First-principles data

Cu diffusion along the (10-12)[1-210] symmetric tilt grain boundary in hcp Ru by RPBE (remark: the same calculation in r2SCAN missed its lab check) -> energy of the substitutional Cu above the most stable state of Cu there 0.00 eV, energy of the pair of substitutional Cu and a vacancy on Ru sites above the most stable state of Cu there 1.29 eV, energy of the Cu interstitial or interstitialcy above the most stable state of Cu there 3.22 eV
Cu diffusion along the Σ7 (321)[-111] symmetric tilt grain boundary in fcc Al by PBEsol (remark: the same calculation in r2SCAN missed its lab check) -> energy of the substitutional Cu above the most stable state of Cu there 0.00 eV, energy of the pair of substitutional Cu and a vacancy on Al sites above the most stable state of Cu there 0.32 eV, energy of the Cu interstitial or interstitialcy above the most stable state of Cu there 0.08 eV